DFT results

With DFT-PBEsol, we obtain for ordered AuAlSTe0.5Se0.5 (P1) a static dielectric constant ε_0 of 11.